Calculated properties

When a P(O) center (site 6 of 6) in Sr4Hf3ZrO12 [P-1] (1 in every 24 substituted) is calculated with r2SCAN+D3(BJ) (remark: doubtful: it includes the strain energy of another functional's geometry), the substitution energy is 8.03 eV.

When a Si(P) center in ADP (H6PNO4) [I-42d] (1 in every 4 substituted) is calculated with HSE06 (remark: doubtful: it includes the strain energy of another functional's geometry), the substitution energy is 1.53 eV.

When a Sn(In) center (site 3 of 3) in In5Ga2Sb7 [F222] (1 in every 15 substituted) is calculated with r²SCAN, the substitution energy is 0.29 eV.

When an As(N) center (site 3 of 7) in Sc4In3N7 [Imm2] (1 in every 14 substituted) is calculated with AM05 (remark: doubtful: it includes the strain energy of another functional's geometry), the substitution energy is 3.37 eV.

When an Ir(Al) center (next to 9 Al and 3 Mn) in γ2-Mn5Al8 (1 in every 16 substituted) is calculated with r2SCAN+rVV10 (remark: doubtful), the substitution energy is -2.78 eV.

We ran r²SCAN on a Cd(Au) center in Zr2PdAu [P4/mmm] (1 in every 8 substituted) and found that its substitution energy is 0.99 eV.

We ran PBEsol on a Zr(Nb) center in NbVGe2Sb2 [P4mm] (1 in every 4 substituted) and found that its substitution energy is -0.69 eV.

When Al substituting for Be in NaLiBe2P2 [P-3m1] (1 in 8) is calculated with HSE06 (remark: doubtful: it includes the strain energy of another functional's geometry), the substitution energy is 1.11 eV.

We ran r2SCAN-L on a Zn(Si) center in A15 W3Si (1 in every 8 substituted) (remark: doubtful: it includes the strain energy of another functional's geometry) and found that its substitution energy is 0.41 eV.

We ran PBEsol on an O(B) center in CrB-type nickel monoboride (1 in every 12 substituted) and found that its substitution energy is 0.94 eV.

When an Au(Sn) center in hexagonal Ti3Sn (1 in every 6 substituted) is calculated with LDA (remark: doubtful: it includes the strain energy of another functional's geometry), the substitution energy is 0.38 eV.

We ran PET-OMat-S (machine-learned potential) on a Bi(Te) center (site 1 of 5) in Pb7HgTe8 [Pmmm] (1 in every 16 substituted) and found that its substitution energy is 1.50 eV.

We ran PET-MAD-S 1.6 (machine-learned potential) on an As(Sb) center in Ga4P3Sb [Amm2] (1 in every 4 substituted) and found that its substitution energy is -0.92 eV.

We ran LDA on a Cd(Al) center (site 1 of 2) in Ga3AlN3As [Cm] (1 in every 4 substituted) (remark: doubtful: it includes the strain energy of another functional's geometry) and found that its substitution energy is 2.66 eV.

We ran r2SCAN+rVV10 on a Mn(Mg) center in MgTiFe4 [F-43m] (1 in every 4 substituted) (remark: doubtful: it includes the strain energy of another functional's geometry) and found that its substitution energy is -0.73 eV.

When Pb substituting for Nb in fergusonite LaNbO4 [C2/c] (1 in 4) is calculated with PBEsol, the substitution energy is 8.74 eV.

We ran PET-MAD-S 1.6 (machine-learned potential) on a Tl(Ga) center in In2GaAl3As6 [P1] (1 in every 4 substituted) and found that its substitution energy is 1.05 eV.

When a Ge(Sn) center in HfTaSn2S8 [C2/m] (1 in every 4 substituted) is calculated with rVV10, the substitution energy is 0.55 eV.

We ran BEEF-vdW on a Ge(As) center in SrPdCuAsSb [Cmme] (1 in every 6 substituted) (remark: doubtful: it includes the strain energy of another functional's geometry) and found that its substitution energy is 0.25 eV.

When a Cd(Al) center in HfFePdAl [I-4m2] (1 in every 8 substituted) is calculated with PET-OMat-S (machine-learned potential), the substitution energy is 1.35 eV.

When a Mo(Nb) center in cubic double perovskite strontium aluminum niobate (1 in every 4 substituted) is calculated with PBEsol (remark: doubtful), the substitution energy is 3.28 eV.

We ran PBEsol on a Ga(Zn) center in Mg3ZnO4 [P-43m] (1 in every 4 substituted) (remark: doubtful) and found that its substitution energy is 0.31 eV.

When a Pb(Sb) center in LiCu2SbSe4 [I-42m] (1 in every 4 substituted) is calculated with PET-OMat-S (machine-learned potential), the substitution energy is -0.02 eV.

We ran PET-OMat-S (machine-learned potential) on a Se(Ti) center in tetragonal perovskite lead titanate (1 in every 8 substituted) and found that its substitution energy is 7.56 eV.